First-principles data

formula  symmetry  system  functional  remark  result
Al2Ti  No. 65  Ti vacancy (V_Ti), with the a axis shorter than b  RPBE  the same calculation in r2SCAN missed its lab check on diffusion in compounds; uses lower magnetic states in which it wasn't relaxed  E_f,eff (300 °C, stoichiometric composition) 1.26 eV
TiSi  Pnma  interstitial Si  PBEsol  not checked against measurements  E_f,eff (300 °C, stoichiometric composition) 4.16 eV
Al surface vacancy on CsCl-structured RuAl(110) with mixed Al–Ru termination  -  ideal cut  RPBE  not checked against measurements; its lowest form is Ru vacancy plus Ru on Al's site; uses lower magnetic states in which it wasn't relaxed  E_f^eff at 300 °C (relative to stoichiometric bulk) 1.43 eV
Zr3Al  Pm-3m  interstitial Al  RPBE  not checked against measurements  E_f,eff (300 °C, stoichiometric composition) 3.68 eV
IrSi  No. 62  native Ir interstitial (Ir_i)  PBEsol  not checked against measurements; the perfect crystal would probably distort at 0 K; the crystal distorts easily, so it may depend on the cell; may not be converged with the cell's size  E_f,eff (300 °C, stoichiometric composition) 1.85 eV
the Al adatom on Al-terminated I4/mmm Al4Ca(112)  -  ideal cut, lowest-energy termination  r2SCAN  not checked against measurements  E_f^eff at 300 °C (relative to stoichiometric bulk) 0.54 eV
Rh adatom on the Si-terminated (001) surface of MnP-type RhSi  -  ideal cut, lowest-energy termination  RPBE  not checked against measurements; its lowest form is Si vacancy plus Si adatom plus Rh adatom; may depend on the cell's size; may not be converged with the cell's size; this ideal face wouldn't be stable in equilibrium  E_f^eff at 300 °C (relative to stoichiometric bulk) 0.15 eV
Au vacancy on Al-terminated fluorite AuAl2(111)  -  ideal cut, lowest-energy termination  PBEsol  not checked against measurements; its lowest form is Al vacancy plus Al on Au's site; this ideal face wouldn't be stable in equilibrium  E_f^eff at 300 °C (relative to stoichiometric bulk) 1.12 eV